Relaxed structures from a DFT study of the aqueous cleavage of the Ge-Ge bond of Ge(GeH3)(OH)2-GeH3 (a cluster model of germanium) by HF with H3O⁺; 3 further explicit waters, its parts already together

They can include metastable forms and fragments. Learned potentials proposed many of the starting structures.

The reactants' complex (1 F, 3 Ge, 18 H and 6 O atoms, charge +1, singlet), relaxed in B3LYP-D4 in a continuum of water:
28
pbc="F F F"
O 0.031 -0.08 1.562
Ge -1.196 -0.85 0.307
O -0.844 0.176 -1.187
Ge -3.372 -0.121 1.15
Ge -0.287 -3.093 -0.063
F -0.21 2.45 -0.929
O 2.46 -0.311 0.856
O 1.252 -0.654 -2.586
O 2.396 1.471 -1.211
O -0.368 2.447 1.801
H -0.137 0.918 1.733
H -0.536 1.436 -1.042
H -4.449 -0.698 0.221
H -3.385 1.415 1.13
H -3.524 -0.662 2.578
H -0.513 -3.906 1.219
H 1.211 -2.939 -0.369
H -1.037 -3.709 -1.252
H -0.105 -0.207 -1.751
H 2.537 0.336 0.11
H 1.03 -0.19 1.301
H 2.567 -1.186 0.449
H 1.835 0.045 -2.212
H 1.583 -1.485 -2.21
H 1.586 2.012 -1.113
H 3.11 2.088 -1.433
H -0.363 2.654 0.841
H -1.272 2.641 2.099
